Compound & Case & Theory & Remark & Result \\
\hline
F2 adsorbed on bare NiAl(110) & coverage 1.08 per nm², reacted: split into 2 × F (on Al), 1 F-F bond opened & RPBE & - & length of the shortest adsorbate-to-surface F-Al bond 1.91 Å \\
RuH(PF3)4 adsorbed on Al-terminated RuAl(100) & - & rev-vdW-DF2 & some starts fell apart, so it may be short-lived & d(F_ads–Al_surf), shortest 2.12 Å; d(H_ads–Al_surf), shortest 1.97 Å; maximum Ru–P bond distance in the adsorbate 2.23 Å; maximum F–P bond distance in the adsorbate 1.70 Å; d(Ru–H) in the adsorbate 1.71 Å \\
SF6 on an a-Al2O3 slab with a surface density of 7.2 F per nm² & molecular adsorption, coverage 0.90 nm⁻² & r²SCAN+rVV10 & one small patch, and a learned potential made the glass; the surface is metastable, as it has a lower form & length of the shortest adsorbate-to-surface F-Al bond 2.19 Å; maximum adsorption-induced S–F bond length change 0.079 Å \\
F2 on AlN(0001) terminated by a 3:1 mix of NH2 and NH3 on the top Al atoms & coverage 1.00 per nm², reacted: split into HF (with H from the surface, unbound) and F (on Al), 1 F-F bond opened & r²SCAN+rVV10 & the slab has an unscreened polarization field & length of the shortest adsorbate-to-surface F-Al bond 1.73 Å; length of the shortest adsorbate-to-surface F-H bond 0.95 Å; N-H(surf)···F hydrogen bond length (shortest, H···F) 1.96 Å \\